[r2SCAN+rVV10] 4-atom Mg cluster on H-covered Si(100)-(2×1), each dimer atom bearing one H, before reaction with the surface (remark: this method missed its lab check; rests on an intact structure that is metastable against reacting with the surface): relative energy of the upright or heaped isomer with respect to the flat-lying isomer = 0.27 eV
[r2SCAN+rVV10] Sn_5 adsorbed on the (2×1) O/W(110) surface with 0.50 ML O in triply coordinated sites, before reaction with the surface (remark: this method missed its lab check; the flat form isn't level): relative energy of the upright or heaped isomer with respect to the flat-lying isomer = 0.77 eV